r2SCAN+D4 predicts that (P3N3Br2Cl4)(Br2) (space group Cm) has a ΔE_f of -0.53 eV/atom.
DFT (r2SCAN) gives tetragonal Li2Ag2IrO4 (space group P4_2/m, no. 84) a ΔE_f of -0.91 eV/atom.
r2SCAN+D4 predicts that hexagonal LuO(OH) (space group P6_3mc, no. 186) has a ΔE_f of -2.69 eV/atom.
DFT (r2SCAN) gives orthorhombic Fe2SiO4 (space group Imm2, no. 44) a ΔE_f of -2.03 eV/atom. In the lab, Fe2SiO4 (fayalite, Pnma) shows a formation enthalpy of -1481.6 kJ/mol (298.15 K).
DFT (PBE) predicts that cubic ScCo2Sb (space group Fm-3m, no. 225) has a ΔE_f of -0.40 eV/atom.
DFT (r2SCAN) gives K2FeIO6 (space group R3) a ΔE_f of -1.24 eV/atom.
r2SCANh predicts that Ca7Zr3Sb2O18 (space group P1) has a ΔE_f of -3.10 eV/atom.
DFT (PBE) predicts that orthorhombic RbGd2CuSe4 (space group Cmcm, no. 63) has a ΔE_f of -1.53 eV/atom.
HSEsol gives orthorhombic K2AgSb (space group Cmcm, no. 63) a ΔE_f of -0.45 eV/atom.
DFT (r2SCAN) gives trigonal Bi2Mn2Se5 (space group P-3m1, no. 164) a ΔE_f of -0.62 eV/atom.
DFT (r2SCAN) predicts that β-BeO has a ΔE_f of -2.96 eV/atom. Experimentally, BeO (wurtzite, P63mc) has a formation enthalpy of -3.15 eV/atom.
r2SCAN+D4 predicts that orthorhombic Hg4SF2 (space group Pnn2, no. 34) has a ΔE_f of -0.80 eV/atom.
DFT (r2SCAN) predicts that MnU2O2Te2 (space group P-4m2) has a ΔE_f of -2.08 eV/atom.
r2SCAN+D4 predicts that triclinic GaGe2Br4Cl3 (space group P-1, no. 2) has a ΔE_f of -0.88 eV/atom.
DFT (r2SCAN) predicts that Mg2OsSi (space group P63/mmc) has a ΔE_f of -0.27 eV/atom.
DFT (r2SCAN) predicts that monoclinic CsTi2Cl7 (space group P2/c, no. 13) has a ΔE_f of -2.05 eV/atom.
r2SCAN+rVV10 gives triclinic Cs3CoSe3 (space group P-1, no. 2) a ΔE_f of -1.03 eV/atom.
hybrid DFT (HSE06) gives CuRh2O4 (space group I41/amd) a ΔE_f of -0.85 eV/atom.
DFT (PBE) gives orthorhombic Rb2HfSe3 (space group Cmcm, no. 63) (spin polarization neglected) a ΔE_f of -1.36 eV/atom.
DFT (PBE) predicts that MgSO4 (space group I-4) has a ΔE_f of -1.91 eV/atom. Experimentally, MgSO4 (Cmcm) has a formation enthalpy of -1284.9 kJ/mol (298 K).
DFT (r2SCAN) gives ZnCr5S8 (space group I-4m2) a ΔE_f of -1.03 eV/atom.
DFT (r2SCAN) gives triclinic P2TeO7 (space group P1, no. 1) a ΔE_f of -1.87 eV/atom. In the lab, P2TeO7 (phase not stated) shows a formation enthalpy of -1925.9 kJ/mol, or -1.9961 eV/atom (298 K).
DFT (r2SCAN) gives monoclinic BaCu2ZrSe4 (space group P2/c, no. 13) a ΔE_f of -1.23 eV/atom.
DFT (r2SCAN) gives monoclinic SrAlSiN3 (space group Cc, no. 9) a ΔE_f of -1.47 eV/atom.
DFT (PBE) predicts that TiCl4 (space group I-42m) (no spin) has a ΔE_f of -1.66 eV/atom.
DFT (PBE) predicts that cubic RbVF6 (space group Fm-3m, no. 225) has a ΔE_f of -2.87 eV/atom.
DFT (r2SCAN) predicts that orthorhombic Sc3Pt4Ge4 (space group Immm, no. 71) has a ΔE_f of -0.97 eV/atom.
DFT (r2SCAN) predicts that V4Ir4Be2Ge3 (space group R3m) (no spin) has a ΔE_f of -0.49 eV/atom.
r2SCAN+rVV10 predicts that orthorhombic CuCN2 (space group Cmcm, no. 63) has a ΔE_f of 0.28 eV/atom.
DFT (r2SCAN) gives L12 ZrPt3 (space group Pm-3m, no. 221) a ΔE_f of -1.10 eV/atom. As measured, ZrPt3 (P63/mmc) has a formation enthalpy of -552 kJ/mol (298 K).
DFT (r2SCAN) gives rhombohedral La2MoO6 (space group R-3, no. 148) a ΔE_f of -3.02 eV/atom.
DFT (r2SCAN) gives hexagonal KNb3O6 (space group P-62m, no. 189) a ΔE_f of -2.60 eV/atom.